Calculated properties

VGa2PO8 (P-4), 2 + 2 superlattice
functional: hybrid DFT (HSE06)
onset of the high-absorption region (α ≥ 10/μm): 5.508 eV
R at 589 nm: 5.226 %
n at 589 nm: 1.593
extinction coefficient at 589 nm: 0.000
n at 193 nm: 1.575
extinction coefficient at 193 nm: 0.166

Bi2CaO4 (C2/m)
functional: TASK
onset of the high-absorption region (α ≥ 10/μm): 4.838 eV
R at 589 nm: 12.48 %
n at 589 nm: 2.092
extinction coefficient at 589 nm: 0.000
n at 193 nm: 2.192
extinction coefficient at 193 nm: 1.163

Al2IrCoBe8 (P-4m2), 2 + 2 superlattice
functional: hybrid DFT (HSE06)
onset of the high-absorption region (α ≥ 10/μm): 1.434 eV
R at 589 nm: 44.79 %
n at 589 nm: 4.577
extinction coefficient at 589 nm: 1.434
n at 193 nm: 2.344
extinction coefficient at 193 nm: 2.504

Al2S2Te (I4_1md)
functional: TASK
onset of the high-absorption region (α ≥ 10/μm): 4.269 eV
R at 589 nm: 14.23 %
n at 589 nm: 2.211
extinction coefficient at 589 nm: 0.000
n at 193 nm: 2.934
extinction coefficient at 193 nm: 1.165

orthorhombic HgO
functional: r²SCAN+D4
onset of the high-absorption region (α ≥ 10/μm): 2.829 eV
R at 589 nm: 21.77 %
n at 589 nm: 2.727
extinction coefficient at 589 nm: 0.229
n at 193 nm: 1.805
extinction coefficient at 193 nm: 1.060
observed: refractive index = 2.37 (yellow)

GaPO4 (I-4)
functional: hybrid DFT (HSE06)
onset of the high-absorption region (α ≥ 10/μm): 8.250 eV
R at 589 nm: 3.659 %
n at 589 nm: 1.473
extinction coefficient at 589 nm: 0.000
n at 193 nm: 1.590
extinction coefficient at 193 nm: 0.000
observed: GaPO4 (cristobalite type): refractive index = 1.56 (at 589 nm)